Computed values

Crystal; Symmetry; Theory; Result
rhombohedral CsEuSe2O8; R-3, no. 148; DFT-r2SCAN; "mean atoms-in-molecules (AIM) basin volume for Cs 37.8 Å³; mean atoms-in-molecules (AIM) basin volume for Eu 15.7 Å³; mean atoms-in-molecules (AIM) basin volume for Se 8.5 Å³; mean atoms-in-molecules (AIM) basin volume for O 18.5 Å³"
tetragonal Zn3VZr4; P4/mmm, no. 123; DFT-r2SCAN; "mean atoms-in-molecules (AIM) basin volume for Zr 17.2 Å³; mean atoms-in-molecules (AIM) basin volume for V 20.0 Å³; mean atoms-in-molecules (AIM) basin volume for Zn 20.2 Å³"
rhombohedral Pt6Ba2GeSb; R-3m, no. 166; DFT-r2SCAN; "mean atoms-in-molecules (AIM) basin volume for Ba 26.5 Å³; mean atoms-in-molecules (AIM) basin volume for Pt 24.2 Å³; mean atoms-in-molecules (AIM) basin volume for Ge 14.4 Å³; mean atoms-in-molecules (AIM) basin volume for Sb 18.8 Å³"
monoclinic Zn2RhMg8; C2/m, no. 12; DFT-r2SCAN; "mean atoms-in-molecules (AIM) basin volume for Mg 8.0 Å³; mean atoms-in-molecules (AIM) basin volume for Rh 57.8 Å³; mean atoms-in-molecules (AIM) basin volume for Zn 44.2 Å³"
tetragonal AmLiCl4; I41/a, no. 88; DFT-r2SCAN; "mean atoms-in-molecules (AIM) basin volume for Li 3.8 Å³; mean atoms-in-molecules (AIM) basin volume for Am 19.2 Å³; mean atoms-in-molecules (AIM) basin volume for Cl 29.6 Å³"
Rb5YO4; Pmmn; r²SCAN+rVV10; "mean atoms-in-molecules (AIM) basin volume for Rb 27.4 Å³; mean atoms-in-molecules (AIM) basin volume for Y 16.2 Å³; mean atoms-in-molecules (AIM) basin volume for O 21.8 Å³"
MgAg3Zn4; Immm; DFT-r2SCAN; "mean atoms-in-molecules (AIM) basin volume for Mg 5.9 Å³; mean atoms-in-molecules (AIM) basin volume for Ag 20.4 Å³; mean atoms-in-molecules (AIM) basin volume for Zn 14.7 Å³"
trigonal Al2BaSi2O8; P-3m1, no. 164; DFT-r2SCAN; "mean atoms-in-molecules (AIM) basin volume for Ba 26.7 Å³; mean atoms-in-molecules (AIM) basin volume for Al 3.5 Å³; mean atoms-in-molecules (AIM) basin volume for Si 2.7 Å³; mean atoms-in-molecules (AIM) basin volume for O 17.9 Å³"